Simulation summary

We ran Boltzmann equation in PET-MAD, on a structure that the potential relaxed and DFT didn't on monoclinic HfTeS [P2/m] (temperature: 600) (remark: without scattering by electrons; metallic, and in good metals electrons carry most of the heat; the lattice part leaves out scattering by electrons, so may be too high) and found that its mean lattice thermal conductivity at 600 K by the Boltzmann equation in a learned potential is 2.14 W/(m K), its lattice thermal conductivity in its best direction at 600 K by the Boltzmann equation in a learned potential is 3.37 W/(m K), its lattice thermal conductivity in its worst direction at 600 K by the Boltzmann equation in a learned potential is 0.26 W/(m K), its ratio of the best direction's lattice thermal conductivity to the worst's at 600 K by the Boltzmann equation in a learned potential is 13.21, its mean lattice thermal conductivity with one isotope of each element at 600 K by the Boltzmann equation in a learned potential is 2.15 W/(m K) and its lattice thermal conductivity along a at 600 K by the Boltzmann equation in a learned potential is 0.27 W/(m K).